{"formula": "CrVSe3", "sg": "R-3", "case": "neutral Se vacancy, Se-rich", "xc": "r2SCAN+rVV10", "energy of formation [eV]": 2.77}
{"formula": "SrCr10O15", "sg": "Cmce", "xc": "r2SCAN+U", "maximum local magnetic moment [μB]": 2.76, "saturation magnetic polarisation Js [T]": 0.00, "E(lowest non-FM order) − E(FM) [meV per magnetic atom]": -72}
{"formula": "TiYSi", "sg": "P4/nmm, #129", "xc": "optB86b-vdW", "mean atomic volume [Å³ per atom]": 20.3}
{"formula": "Ca₃ZrTi₂B₆O₁₈", "sg": "P3̄, #147", "xc": "r2SCAN", "calculated E_gap [eV]": 3.42}
{"formula": "Be₂MnSi", "sg": "I4̄m2, #119", "xc": "r2SCAN", "maximum local magnetic moment [μB]": 1.92, "saturation magnetic polarisation Js [T]": 0.00, "abs((N_↑ − N_↓)/(N_↑ + N_↓)) at EF [%]": 0.00, "E(lowest non-FM order) − E(FM) [meV per magnetic atom]": -101}
{"formula": "BiLuTe₃", "sg": "R3m, #160", "xc": "HSE06 with spin-orbit coupling", "calculated E_gap [eV]": 0.08}
{"formula": "GaCo₄Fe", "sg": "C2/m, #12", "case": "phosphorus interstitial", "xc": "r2SCAN", "effective volume of one added phosphorus atom [Å3]": 17.6, "total magnetic moment of the cell with one extra P atom relative to the pristine cell [μB]": -1.93}
{"formula": "Au₄La", "sg": "I4/mmm, #139", "case": "(1 1 0) surface plane", "xc": "r2SCAN", "energy of hydrogen adsorption with the regularized-restored SCAN (r²SCAN) functional [eV]": 0.074, "r2SCAN Ead(CO) [eV]": -0.63, "difference in adsorption energy (H minus CO) at the r2SCAN level [eV]": 0.71}
{"formula": "hcp copper", "case": "(101̄0) surface plane", "experiment": "Cu (Fm-3m): mean surface energy = 1.65 J/m²", "xc": "r2SCAN+rVV10", "specific surface energy [J/m^2]": 1.95}
{"formula": "MgCdSi2As4", "sg": "I-4", "case": "Cu on Mg's site", "xc": "the study of a defect (r2SCAN, against HSE06's band edges, with one trapped carrier's self-interaction removed)", "ΔHf of the defect at EF = E_VBM + Eg/2 in its most favorable growth limit [eV]": 0.23, "defect formation energy E_f (most stable site, EF at mid-gap, growth conditions favoring the defect) [eV]": 0.23}
{"formula": "BaAl2Ti2O8", "sg": "P-3", "xc": "G0W0 with spin-orbit coupling", "calculated E_gap [eV]": 7.37}
{"formula": "AlGaCu₂S₄", "sg": "I4̄, #82", "case": "hydrogen interstitial", "xc": "r2SCAN, against HSE06's band edges", "donor ionization energy [eV]": 1.30, "ionization energy of the deepest defect level, measured from the nearer band edge [eV]": 1.30, "acceptor level above the VBM [eV]": 1.31, "ΔE_form(H_i, q = +1) at the VBM [eV]": 0.89}